First-principles data

We ran r²SCAN+rVV10 on the band of the antisymmetric Si-O stretch of O bonded to C and Si (mixed with the O-C stretch of CH3 bonded to O; one mode per cell) at the reacting site after the step O-H* + SiPh(OMe)3 → O-SiPh(OMe)2* + MeOH on amorphous SiO2 with 4.1 OH per nm² (1.5 nm² cell) (remark: not checked against measurements; one small patch, and a learned potential made the glass; the product may have lower forms) and found that its absolute IR intensity A per cell (E-field perpendicular to the surface) is 30 km/mol.
When the 12 O atoms (those within 4 Å of the defect) at an O vacancy holding one H (charge +1; as H on metal; the missing O was bonded to 2 In and 2 Ga; nearest metals Ga at 1.9 Å, In at 2.3 Å, Ga at 2.4 Å, In at 2.5 Å and Ga at 3.4 Å) in amorphous In-Ga oxide (In:Ga = 3:1) is calculated with r²SCAN (remark: not checked against measurements; a learned potential made the glass; the structure isn't a minimum in HSE06; includes a lasting rearrangement of the glass; without the cell's charged background, about 0.2 eV higher per unit of positive charge), the site-averaged initial-state O 1s CLBE shift relative to the same sites without the defect is 0.24 eV.
When P-doped 2H-WSe2 (P63/mmc) with 1% of Se sites substituted (3.2×10²⁰ cm⁻³) (bulk layered crystal, periodic array of neutral dopants, at the undoped r2SCAN+rVV10 lattice, no spin-orbit coupling) is calculated with LAK on r²SCAN+rVV10 geometries (remark: not checked against measurements), the Fermi level position below the VBM in a rigid-band model of the undoped host with the same number of holes is 0.207 eV and the Fermi-level density of states N(E_F) for the same number of holes in rigid host bands is 2.4e+21 per eV per cm³.
We ran r²SCAN+rVV10 on a shorted capacitor of polar (Pca21) Hf0.5Zr0.5O2 (001) between Ti-ended TiN(111) electrodes (8 cation planes thick, ordered alloy, rock-salt TiN strained to fit the film, abrupt single-domain model, polarization counted from cubic fluorite, with Hf in place of all the outermost cations at its top interface, at the top electrode) (remark: this method missed its lab check; includes any change in the interface's bonding) and found that its electron barrier with polarization pointing away from the electrode minus that with it pointing toward the electrode is -0.15 eV and its effective screening length of the metal–ferroelectric interface is -0.013 Å.
We ran LAK on r²SCAN geometries on an In atom (bonded to 5 O; to 6 O without the defect; 3.72 Å from the defect) at interstitial H (charge -1; as a hydroxyl; nearest metals Zn at 2.3 Å, In at 2.6 Å, Ga at 2.8 Å, In at 2.9 Å and Zn at 3.0 Å) in amorphous In-Ga-Zn oxide (In:Ga:Zn = 5:1:3) (remark: such values missed their lab check, which had only other elements; a learned potential made the glass; it may ionize in a larger cell; metals trap two of the electrons, and in HSE06 such forms are almost never as stable as charge +1) and found that its quadrupole coupling constant C_Q of ¹¹⁵In is -280 MHz.
We ran GGA-PBEsol on the band of the skeletal bend at S bonded to C and three O (the lower in wavenumber of 2 such; 2 modes per cell) at the reacting site after the step OH* + MeSO3H → O3SMe* + H2O on hydroxylated (-111) surface of monoclinic HfO2 with 2.3 terminal OH/nm² and 2.3 bridging OH/nm² (1.3 nm² cell) (remark: not checked against measurements; the product may have lower forms; rough, from few k-points) and found that its total in-plane IR intensity per cell (both components added) is 33 km/mol.
When near-interfacial V_N (Cl added) in Si3N4/Si(001) (0.1 Å into the Si from interface 1) is calculated with HISS (remark: one site in one model; a metastable level in HSE06; the same calculation in HSE06 missed its lab check), the (+2/+1) charge transition level above the Si VBM is 0.45 eV.
We ran r²SCAN+rVV10 on the reaction Si-O + H2S → Si-SH + H-O of one molecule with one Si-O bond in amorphous Si2N2O (mean over 3 typical bonds) (remark: barely checked against measurements; a learned potential made the glass; probably about 0.2 eV too low, to judge by coupled cluster on molecules; at some sites the attacked bond doesn't fully break; at some sites a higher saddle may lie on the way) and found that its saddle-point energy (isolated molecule + pristine glass taken as zero) is 3.59 eV.
When wurtzite-structure AlN containing 16.7 at.% calcium and 16.7 at.% zirconium relative to total cations ((0001) film at 0% biaxial strain, one quasi-random Al32Ca8Zr8N48 cell, uniform polarization reversal through the layered hexagonal structure) is calculated with r²SCAN+rVV10 (remark: not checked against measurements), the polarisation switching barrier is 307.2 meV per formula unit, the energy difference between the reversed and initial states at fixed dopant positions is -16.9 meV per formula unit and the switched charge density along c divided by two (P_s) is 111.1 μC/cm2.
We ran r²SCAN ΔSCF on r²SCAN+rVV10 geometries on an Al atom (bonded to 2 C and Cl, and to O of the surface) of intact adsorbed AlMe2Cl on bare anatase-phase TiO2 (101) substrate (coverage 0.86 per nm²) (remark: its lab check passed, but had no case like this; its calibration, in a metal, may not carry over) and found that its Al 2p3/2 core ionization energy (relative to the vacuum level of the surface with no adsorbate, calibrated using one experimental peak) is 78.36 eV.
When an O atom (of a hydroxyl; neighbours Zn at 2.08 Å (which has 5 O), In at 2.10 Å (5 O), Zn at 2.22 Å (4 O); H at 1.016 Å; 1.02 Å from the defect) at interstitial H (charge -1; as a hydroxyl; nearest metals Zn at 2.2 Å, In at 2.4 Å, Zn at 2.4 Å, Zn at 2.7 Å and Zn at 3.0 Å) in a-In–Ga–Zn–O with cation ratio In:Ga:Zn = 1:1:2 is calculated with LAK on r²SCAN geometries (remark: such values missed their lab check; a learned potential made the glass; it may ionize in a larger cell; metals trap two of the electrons, and in HSE06 such forms are almost never as stable as charge +1), the ¹⁷O C_Q is 5.14 MHz and the electric field gradient asymmetry parameter is 0.67.
When an extra Mo atom in borophosphosilicate glass at a 3:2:14 ratio of B to P to Si (charge 0, mean over cells) is calculated with r²SCAN (remark: not checked against measurements; the glass is a bond-switching model; a lower path may be missing; an electronic state is unsure), the migration barrier over 10 Å from the lowest-energy site is 4.29 eV.
When a freestanding [10-10]-oriented nanowire, 0.97 nm in diameter, of Si2Ta (#180) (42 atoms per repeat, as Ta14Si28) is calculated with r²SCAN (remark: not checked against measurements; partly reconstructed from the ideal cut), the E − E_bulk per atom at 0 K is 0.799 eV atom⁻¹ and the effective surface energy γ_eff at 0 K (excess energy per nominal area) is 2.14 J/m^2.
We ran PBEsol on r²SCAN+rVV10 geometries on a free-standing (0001) film of 6 cation layers cut from hexagonal (P-3m1) La2O3 (indexed on a 3.9 × 3.9 × 6.1 Å cell, 2×2 cell, bare, doped with 1 Al for La per 53 Å² cell, dopants in the second cation layer) (remark: not checked against measurements) and found that its solution energy (taking up corundum and giving off hexagonal La2O3) is 1.212 eV per Al and its change in vacuum-level discontinuity on dopant incorporation (surface near the dopants minus remote surface) is 0.55 eV.
We ran r²SCAN+rVV10 on the reaction O-AlMeCl* + O3 → O-AlCl(OOOMe)* (oxidant's insertion; following O-H* + AlMe2Cl → O-AlMeCl* + CH4; the grafted Al is bonded to one O and two OH of the surface) on hydroxylated α-Al2O3(0001) surface (15.3 bridging OH nm⁻²) (1.37 nm² cell) (remark: the saddle covers only a later part of the step) and found that its q_B(reacting Al, TS) is 2.58 e and its q_B(reacting C, TS) is -0.06 e.
We ran scalar-relativistic MP2 on an isolated pair of neutral Re and Ir atoms (lowest electronic state found, head-on collision, by centre-of-mass energy) (remark: not checked against measurements; lacks spin-orbit coupling, which matters here; less sure, as one determinant describes the pair poorly) and found that its distance of closest approach at 100 eV is 1.213 Å.
We ran RPBE//r²SCAN+rVV10 on the reaction CoCp2 → Co(C5H5)* + C5H5* (dissociative adsorption) on pristine Mo(110) surface (1.12 nm² cell) (remark: not checked against measurements) and found that its energy of the product relative to the separated reactants is -2.71 eV.
We ran r²SCAN-D4//ωB97X-D3(BJ) on the pre-reaction complex of the gas-phase protolysis Hf(OH)Cl3 + H2O → Hf(OH)2Cl2 + HCl (singlet) (remark: not checked against measurements) and found that its enthalpy change from the free reactants at 298 K is -65.4 kJ/mol.
When an In atom (bonded to 5 O and 1 H; to 5 O without the defect; 2.02 Å from the defect) at interstitial H (charge -1; as H on metal; nearest metals In at 1.9 Å, In at 2.0 Å, Zn at 2.9 Å, In at 3.1 Å and In at 3.1 Å) in amorphous ternary oxide containing indium and zinc in a mole ratio of 2 to 1 is calculated with r²SCAN (remark: such values missed their lab check, which had only other elements; a learned potential made the glass; usually not the lowest form at this charge), the quadrupole coupling constant C_Q of ¹¹⁵In is 103 MHz and the electric field gradient asymmetry parameter is 0.76.
We ran HISS on a N_Si substituent at a Si dangling-bond site with three C back-bonds near the Al2O3/4H-SiC(0001) interface (0.9 Å into the 4H-SiC from interface 1, the Si face, (0001), of 4H-SiC against Al2O3) (remark: one site in one model; shallow levels aren't counted) and found that its most stable charge state when E_F lies at the CBM of 4H-SiC is -1 e.
We ran rev-vdW-DF2 on SiH2I2 on Co/Si-terminated CoSi(100) with 3.4 preadsorbed CO per nm² (1.17 nm² cell) (remark: an adsorbed state may be short-lived) and found that its shortest Si-Co distance (adsorbate Si, surface Co) is 2.22 Å, its shortest H-Co distance (adsorbate H, surface Co) is 1.53 Å, its shortest I-Co distance (adsorbate I, surface Co) is 2.57 Å, its longest I-Si bond length in the adsorbate is 2.71 Å and its longest Si-H bond length in the adsorbate is 1.87 Å.
When F on N's site with added H near the interface of Si3N4 on the polar faces of GaN (1.2 Å into the GaN from interface 1, the Ga face, (0001), of GaN against Si3N4) is calculated with HSE (remark: one site in one model; shallow levels aren't counted; its depth differs with its charge), the stable defect charge at E_F − E_V = 0, with E_V that of GaN is 3 e and the lowest-energy charge state with the Fermi level at the GaN CBM is 1 e.
When the first transition state in the aqueous cleavage of the Hf-N bond of HfF3-NH2 (a cluster model of the oxidised surface of a nitride of Hf) by HCl (3 further explicit waters, etchant at 1 mol/L, its parts already together, a path on which the metal first binds the new group; at this point: Hf-Cl forms) is calculated with B3LYP-D4/C-PCM, the Hf–N_LG distance (LG: leaving group) is 2.340 Å, the imag. freq. (abs. value) is 73 cm⁻¹, the bond-forming Hf–Cl distance is 3.084 Å and the attack angle relative to the bond to the leaving group is 142 deg.
We ran a collision-limit estimate on ωB97M-V//PBE0-D3(BJ) on the gas-phase reaction MoCl5(AsH3) → MoCl5 + AsH3 (remark: not checked against measurements) and found that its log10(k∞,max/s⁻¹) at 200 °C is 12.8.